| Crystal | Space group | System | Theory | Remark | Result |
|---|---|---|---|---|---|
| F-covered Si(100)-p(2×1) with all dimers doubly occupied (one F per dimer Si) | - | Si atom (bonded to 3 C and N) of intact adsorbed SiMe3(NMe2), surface coverage 0.85 nm⁻² | r2SCAN on r2SCAN+rVV10 geometries | - | Bader atomic charge q(Si) in the electronic ground state 2.83 e; final-state partial charge on Si from Bader analysis, including the charge of the core hole 1.94 e; Bader electron gain ΔN of the adsorbate in response to core ionization (overestimates the transferred charge) 0.14 |
| quartz (silicon(IV) oxide) | No. 154 | v$_{\mathrm{O}}$–v$_{\mathrm{O}}$, charge 0, atom: Si with 3 O at 1.63 to 1.64 Å and 1 Si at 2.40 Å, 1.4 Å from the defect | r2SCAN | the vacancy's electrons may be shared out unevenly | ground-state q$_{Bader}$(Si) 2.42 e; change in Si Bader charge relative to the perfect crystal -0.81 e |
| bare (0001) face of beta-Si$_{3}$N$_{4}$ | - | surface Si atom (bonded to 3 N, and to Cl of the adsorbate; 0.2 Å below the adsorbate-free surface's top heavy atom) beside reacted SiH2Cl2 (split into ClH2Si (on N and Si) and Cl (on Si)), surface coverage 0.67 nm⁻² | r2SCAN on r2SCAN+rVV10 geometries | the surface is metastable, as it has a lower form; other products may be lower | Bader atomic charge q(Si) in the electronic ground state 3.04 e; final-state partial charge on Si from Bader analysis, including the charge of the core hole 2.85 e |